| crystal | space group | case | functional | remark | result |
|---|---|---|---|---|---|
| elemental rhodium | Fm-3m, #225 | under a constant hydrostatic tension of 2 GPa, in tension along [100], other stresses relaxed, stress and strain counted from the hydrostatic state | r²SCAN | run without spin, though a magnetic state lies lower at the highest stress | d(Rh–Rh) (most elongated Rh–Rh bond, tensile strain ε = 0%) 2.694 Å; d(Rh–Rh) (most elongated Rh–Rh bond, tensile strain ε = 1%) 2.703 Å; d(Rh–Rh) (most elongated Rh–Rh bond, tensile strain ε = 2.5%) 2.718 Å; d(Rh–Rh) (most elongated Rh–Rh bond, tensile strain ε = 5%) 2.744 Å; d(Rh–Rh) (most elongated Rh–Rh bond, tensile strain ε = 7.5%) 2.772 Å; d(Rh–Rh) (most elongated Rh–Rh bond, tensile strain ε = 10%) 2.801 Å |
| rhodium aluminide | Pm-3m, #221 | in shear on (112) along [-1-11], other stresses relaxed | r²SCAN | - | bond length d of the most stretched Rh–Rh pair at a shear strain of 0% 2.976 Å; bond length d of the most stretched Rh–Rh pair at a shear strain of 1.4% 2.997 Å; bond length d of the most stretched Rh–Rh pair at a shear strain of 3.5% 3.033 Å; bond length d of the most stretched Rh–Rh pair at a shear strain of 7% 3.100 Å; bond length d of the most stretched Rh–Rh pair at a shear strain of 10.5% 3.167 Å; bond length d of the most stretched Rh–Rh pair at a shear strain of 14% 3.232 Å |